DFT results

When Bi2AuLiSe4 (P2/m, no. 10) is calculated with HSE06, the calculated bandgap is 0.00 eV. We ran BEEF-vdW on Bi2Zn2Ba (I4/mmm, no. 139) (uniaxial [110] strain of +1.5%, laterally clamped) (remark: doubtful) and found that its strain energy Es is 0.907 meV atom⁻¹. When AlGa2Sb2As (C222_1, no. 20) is calculated with PET-MAD-S 1.6 (machine-learned potential), the lowest zone-center optical phonon frequency (negative if imaginary) is 64.07 1/cm. When K2CN2 (I4/mmm, no. 139) is calculated with SevenNet-0 (machine-learned potential), the lowest zone-center optical phonon frequency (negative if imaginary) is 66.64 1/cm. When NbAlSr2O6 (Fm-3m, no. 225) ((001) plane strained biaxially by -3%) is calculated with r2SCAN, the calculated bandgap is 3.39 eV. When MnPt7 (I4/mmm) is calculated with MACE-MPA-0 (machine-learned potential), the bulk modulus K is 244 GPa. When Ti4MgCaO10 (Amm2, no. 38) (-0.5% [001] uniaxial strain) is calculated with HSE06, the calculated bandgap is 4.66 eV. When NdAs2O4Cl (P4/mmm, no. 123) is calculated with MACE-MPA-0 (machine-learned potential), the V/N is 15.0 Å3/atom. When InPtLi2 (F-43m, no. 216) is calculated with vdW-DF-cx, the single-crystal elastic constant C44 is 49.15 GPa and the Poisson's ratio (Hill) is 0.356. We ran PBEsol on RuPt9Mg2 (P4/mmm, no. 123) and found that its lowest zone-center optical phonon frequency (negative if imaginary) is 58.33 1/cm. We ran r2SCAN+rVV10 on VMo2PtTe8 (P2/m) and found that its heat of formation is -0.22 eV atom⁻¹. We ran PBEsol on GdZnGa (P63/mmc) and found that its DOS near EF (about ±0.2 eV) is 0.498 states/eV per atom, its spin polarization near EF is -15.11 % and its highest spin magnetic moment among all atomic sites is 6.870 μB. We ran r2SCAN on hcp Lu (-1.5% [11-20] uniaxial strain) (remark: without LO-TO splitting) and found that its highest phonon wavenumber at q = 0 (without LO–TO splitting) is 127 1/cm. When HfSnS2Se2 (C2/m) is calculated with rVV10, the lowest zone-center optical phonon frequency (negative if imaginary) is 30.23 1/cm. We ran rev-vdW-DF2 on ordered NiSi0.5Ge0.5 (Fm-3m, no. 225) (at a pressure of 8 GPa) and found that its V/N is 11.8 Å3/atom. When Zn3HgCdSe5 (Imm2, no. 44) is calculated with r2SCAN, the direction-averaged hole mass mh (harmonic mean) is 0.217 m₀.